First-principles data

We ran transition-state theory on rev-vdW-DF2//r2SCAN+rVV10 on HfCl4 adsorbed on a full inhibitor layer of aniline (bound by aniline → C6H6N* + H*; 1.7 per nm²) on bare RuO2(110) (1.18 nm² cell, gas at 10 Pa) (remark: not checked against measurements; its electronic state is in doubt; r2SCAN+rVV10's magnetism here may be an artefact; with estimated vibrations) and found that its log10 of the equilibrium fractional coverage by the intact molecule, ignoring reactions (250 °C) is 0.0. When MoF6 adsorbed on a full inhibitor layer of butylphosphonic acid (bound by BuPO3H2 → PC4H10O3* + ½ H2; 5.9 per nm²), less one molecule per cell, on bare Mo(110) surface (1.54 nm² slab cell, gas phase at 10 Pa) is calculated with transition-state theory on rev-vdW-DF2//r2SCAN+rVV10 (remark: not checked against measurements; each molecule is taken to wait as the bound ion; the adsorbed precursor is ionized, so this holds only at about one per cell; the reference layer relaxed to a lower form; with estimated vibrations), the log10 of the equilibrium fractional coverage by the intact molecule, ignoring reactions (400 °C) is -0.1. When tricarbonyl(trimethylenemethane)ruthenium adsorbed on a full inhibitor layer of (dimethylamino)trimethylsilane (bound by SiMe3(NMe2) + H* → SiC3H9* + C2H7N; 3.1 per nm²), less one molecule per cell, on hydroxylated monoclinic HfO2(-111), with 2.3 terminal OH and 2.3 bridging OH per nm² (1.31 nm² cell, gas at 10 Pa) is calculated with transition-state theory on optB88-vdW//r2SCAN+rVV10 (remark: not checked against measurements; the reference layer relaxed to a lower form; with estimated vibrations), the log10 of the equilibrium fractional coverage by the intact molecule, ignoring reactions (250 °C) is -9.0. When Si3H8 adsorbed on Si0.5Ge0.5(100)-(2×1) with the dangling bond of each dimer atom saturated by one Cl (1.22 nm² slab cell, gas phase at 10 Pa) is calculated with transition-state theory on optB88-vdW//r2SCAN+rVV10 (remark: not checked against measurements; one random arrangement of the alloy), the log10 of the equilibrium fractional coverage by the intact molecule, ignoring reactions (250 °C) is -8.4. When tetrakis(ethylmethylamido)hafnium adsorbed on α-cristobalite SiO2(101) surface with 4.9 NH2 groups per nm² (1.63 nm² slab cell, gas phase at 10 Pa) is calculated with transition-state theory on HSE06-D3(BJ)//r2SCAN+rVV10 (remark: not checked against measurements; the slab has a lower form; the surface is metastable, as it has a lower form), the log10 of the equilibrium fractional coverage by the intact molecule, ignoring reactions (250 °C) is -9.1. We ran transition-state theory on optB88-vdW//r2SCAN+rVV10 on (2,4-dimethylpentadienyl)(ethylcyclopentadienyl)ruthenium adsorbed on a full inhibitor layer of 3-hexyne (bound by hexyne → C6H9* + ½ H2; 2.7 per nm²), less one molecule per cell, on bare Cu(111) surface (1.48 nm² slab cell, gas phase at 10 Pa) (remark: not checked against measurements; with estimated vibrations) and found that its log10 of the equilibrium fractional coverage by the intact molecule, ignoring reactions (250 °C) is -5.1. When bis(ethylcyclopentadienyl)ruthenium adsorbed on a full inhibitor layer of ethanol (bound by EtOH + OH* → C2H5O* + H2O; 3.4 per nm²), less one molecule per cell, on amorphous MoO3 with 4.1 OH per nm² (a model of molybdenum's native oxide) (1.46 nm² cell, gas at 10 Pa) is calculated with transition-state theory on optB88-vdW//r2SCAN+rVV10 (remark: not checked against measurements; one patch of a glass that a learned potential made; the adsorbed precursor is ionized, so this holds only at about one per cell; with estimated vibrations), the log10 of the equilibrium fractional coverage by the intact molecule, ignoring reactions (250 °C) is -2.3. When bis(cyclopentadienyl)dihydridomolybdenum adsorbed on amorphous Ta2O5 surface with an OH density of 4.7 nm⁻² (1.27 nm² slab cell, gas phase at 10 Pa) is calculated with transition-state theory on optB88-vdW//r2SCAN+rVV10 (remark: not checked against measurements; one patch of a glass that a learned potential made; the slab has a lower form), the log10 of the equilibrium fractional coverage by the intact molecule, ignoring reactions (250 °C) is -0.7. When tris(cyclopentadienyl)lanthanum adsorbed on a full inhibitor layer of butanethiol (bound by BuSH → C4H9S* + ½ H2; 5.6 per nm²) on pristine (100) surface of TiN (1.78 nm² slab cell, gas phase at 10 Pa) is calculated with transition-state theory on rev-vdW-DF2//r2SCAN+rVV10 (remark: not checked against measurements; the reference layer relaxed to a lower form; with estimated vibrations), the log10 of the equilibrium fractional coverage by the intact molecule, ignoring reactions (250 °C) is -8.6. When bis(hexafluoroacetylacetonato)copper adsorbed on a full inhibitor layer of (dimethylamino)trimethylsilane (bound by SiMe3(NMe2) → SiC5H14N* + ½ H2; 1.9 per nm²) on bare Ru(0001) (1.57 nm² cell, gas at 10 Pa) is calculated with transition-state theory on rev-vdW-DF2//r2SCAN+rVV10 (remark: not checked against measurements; the adsorbed precursor is ionized, so this holds only at about one per cell; with estimated vibrations), the log10 of the equilibrium fractional coverage by the intact molecule, ignoring reactions (250 °C) is -4.2. When bis(cyclopentadienyl)ruthenium adsorbed on Si-H/NH-terminated β-Si3N4(0001) (6.0 and 6.0 nm⁻², respectively) (1.50 nm² slab cell, gas phase at 10 Pa) is calculated with transition-state theory on r2SCAN+rVV10 (remark: not checked against measurements), the log10 of the equilibrium fractional coverage by the intact molecule, ignoring reactions (250 °C) is -7.5. When HfI4 adsorbed on a full inhibitor layer of butanethiol (bound by BuSH → C4H9S* + ½ H2; 6.1 per nm²) on bare W(110) (1.48 nm² cell, gas at 10 Pa) is calculated with transition-state theory on rev-vdW-DF2//r2SCAN+rVV10 (remark: not checked against measurements; with estimated vibrations), the log10 of the equilibrium fractional coverage by the intact molecule, ignoring reactions (250 °C) is -11.0. When HfCl4 adsorbed on a full inhibitor layer of aniline (bound by aniline → C6H6N* + H*; 3.6 per nm²), less one molecule per cell, on clean CoSi2(111) terminated by a Si-Co-Si trilayer (1.10 nm² slab cell, gas phase at 10 Pa) is calculated with transition-state theory on r2SCAN+rVV10 (remark: not checked against measurements; with estimated vibrations), the log10 of the equilibrium fractional coverage by the intact molecule, ignoring reactions (250 °C) is -1.3. We ran transition-state theory on rev-vdW-DF2//r2SCAN+rVV10 on H2 adsorbed on Cu2O(100) with 5.6 bridging OH per nm² (a model of copper's native oxide), carrying the product of O-H* + Ru(EtCp)(dmpd) → O-Ru(EtCp)* + Hdmpd (1.43 nm² slab cell, gas phase at 10 Pa) (remark: not checked against measurements; the precursor's own reaction is doubtful) and found that its log10 of the equilibrium fractional coverage by the intact molecule, ignoring reactions (250 °C) is -7.9. When bis(acetylacetonato)dicarbonylruthenium adsorbed on amorphous Al2O3 surface with an OH density of 7.2 nm⁻² (2.22 nm² slab cell, gas phase at 10 Pa) is calculated with transition-state theory on rev-vdW-DF2//r2SCAN+rVV10 (remark: not checked against measurements; one patch of a glass that a learned potential made; the slab has a lower form), the log10 of the equilibrium fractional coverage by the intact molecule, ignoring reactions (250 °C) is -5.3. When HfCl4 adsorbed on a full inhibitor layer of butanethiol (bound by BuSH + OH* → C4H9S* + H2O; 5.8 per nm²) on hydroxylated hexagonal La2O3(0001) (10.0 OH/nm²) (1.20 nm² slab cell, gas phase at 10 Pa) is calculated with transition-state theory on ωB97M-V//r2SCAN+rVV10 (remark: not checked against measurements; the slab has a lower form; the surface has many forms, and lower ones may exist; with estimated vibrations), the log10 of the equilibrium fractional coverage by the intact molecule, ignoring reactions (250 °C) is -9.7. When H2O adsorbed on a full inhibitor layer of ethanol (bound by EtOH → C2H5O* + H*; 5.1 per nm²) on bare TiSi2(001) in the C54 phase (1.57 nm² slab cell, gas phase at 10 Pa) is calculated with transition-state theory on optB88-vdW//r2SCAN+rVV10 (remark: r2SCAN+rVV10 missed its lab check on layers' densities and losses; the reference surface relaxed to a lower form; the slab has a lower form), the log10 of the equilibrium fractional coverage by the intact molecule, ignoring reactions (250 °C) is -7.7. We ran transition-state theory on r2SCAN+rVV10 on TiCl4 adsorbed on a full inhibitor layer of acetylacetone (enol) (bound by Hacac + OH* → C5H7O2* + H2O; 2.0 per nm²), less one molecule per cell, on amorphous TiO2 surface with an OH density of 4.1 nm⁻² (1.46 nm² slab cell, gas phase at 10 Pa) (remark: not checked against measurements; a better pose may have been missed; one patch of a glass that a learned potential made; with estimated vibrations) and found that its log10 of the equilibrium fractional coverage by the intact molecule, ignoring reactions (250 °C) is -3.8. We ran transition-state theory on r2SCAN+rVV10 on bis(ethylcyclopentadienyl)ruthenium adsorbed on Ge(100)-(2×1) with two H per dimer, one on each dimer atom (1.28 nm² slab cell, gas phase at 10 Pa) (remark: not checked against measurements) and found that its log10 of the equilibrium fractional coverage by the intact molecule, ignoring reactions (250 °C) is -7.8. When HfCl4 adsorbed on a full inhibitor layer of 3-hexyne (bound by hexyne + H* → C6H11*; 2.7 per nm²) on amorphous WO3, OH coverage 4.1 nm⁻² (native WOx model) (1.46 nm² slab cell, gas phase at 10 Pa) is calculated with transition-state theory on HSE06-D3(BJ)//r2SCAN+rVV10 (remark: not checked against measurements; one patch of a glass that a learned potential made; with estimated vibrations), the log10 of the equilibrium fractional coverage by the intact molecule, ignoring reactions (250 °C) is -8.1.